At the DFT-r2SCAN level, Y$_{3}$Mg$_{2}$Pd$_{4}$ in C2/m, No. 12 shows an E$_{f}$ of -0.75 eV/atom.

According to DFT-r2SCAN, La$_{2}$PtAg in P4/mmm, No. 123 has an E$_{f}$ of -0.71 eV/atom.

At the DFT-r2SCAN level, Zr$_{4}$InSnC$_{2}$ in P-6m2, No. 187 shows an E$_{f}$ of -0.86 eV/atom.

At the DFT-r2SCAN level, AuScO$_{2}$ in R-3m, No. 166 shows an E$_{f}$ of -2.43 eV/atom.

At the DFT-r2SCAN level, CaYZn$_{3}$ in Cmcm, No. 63 shows an E$_{f}$ of -0.34 eV/atom.

At the DFT-r2SCAN level, Sr$_{2}$Zn$_{4}$AlSi$_{3}$ in P-4m2, No. 115 shows an E$_{f}$ of -0.35 eV/atom.

At the r2SCAN+rVV10 level, Fe4S5 in P4/n shows an E$_{f}$ of -0.54 eV/atom.

According to DFT-r2SCAN, Ca$_{2}$Pt$_{3}$Ge$_{2}$ in C2/m, No. 12 has an E$_{f}$ of -0.85 eV/atom.

At the DFT-r2SCAN level, TlPdIO$_{6}$ in P312, No. 149 shows an E$_{f}$ of -0.47 eV/atom.

At the r2SCAN+rVV10 level, Rb$_{2}$Mn$_{2}$C$_{12}$O$_{12}$·2H$_{2}$O in P2$_{1}$/c, No. 14 shows an E$_{f}$ of -1.14 eV/atom.

According to r2SCAN+rVV10, HfVSe$_{4}$ in C2/m, No. 12 has an E$_{f}$ of -1.14 eV/atom.

At the DFT-r2SCAN level, CuSbSe in Pmn2$_{1}$, No. 31 shows an E$_{f}$ of -0.10 eV/atom.

According to DFT-r2SCAN, Y$_{2}$CrPt$_{3}$Ge$_{4}$ in P-4m2, No. 115 has an E$_{f}$ of -0.86 eV/atom.

At the DFT-r2SCAN level, Zr6MoAg in I4/mmm shows an E$_{f}$ of 0.01 eV/atom.

At the DFT-r2SCAN level, Mg$_{2}$Zn$_{2}$In in Cmmm, No. 65 shows an E$_{f}$ of -0.10 eV/atom.

At the DFT-r2SCAN level, HfZr$_{2}$Cu$_{4}$Si$_{4}$ in Immm, No. 71 shows an E$_{f}$ of -0.58 eV/atom.

At the DFT-r2SCAN level, Fe$_{14}$CoAl in Cmmm, No. 65 shows an E$_{f}$ of -0.07 eV/atom.

At the DFT-r2SCAN level, RbCu$_{3}$Sc$_{2}$S$_{5}$ in Cmcm, No. 63 shows an E$_{f}$ of -1.37 eV/atom.

At the r2SCAN+rVV10 level, TlAg$_{2}$OsCl$_{8}$ in P-1, No. 2 shows an E$_{f}$ of -0.76 eV/atom.

According to r2SCAN+rVV10, C$_{4}$N$_{5}$S$_{3}$Cl$_{3}$ in P2$_{1}$/m, No. 11 has an E$_{f}$ of 0.13 eV/atom.

At the DFT-r2SCAN level, FrAm$_{2}$Ta$_{3}$O$_{10}$ in P4/mmm, No. 123 shows an E$_{f}$ of -3.08 eV/atom.

According to r2SCAN+rVV10, C$_{26}$H$_{22}$Ag$_{2}$F$_{14}$O$_{4}$S$_{2}$ in P-1, No. 2 has an E$_{f}$ of -0.60 eV/atom.

According to r2SCAN+U, K$_{2}$SrNi(NO$_{2}$)$_{6}$ in Fm-3, No. 202 has an E$_{f}$ of -0.99 eV/atom.

According to r2SCAN+rVV10, CsNaHgTe$_{2}$ in I-4m2, No. 119 has an E$_{f}$ of -0.87 eV/atom.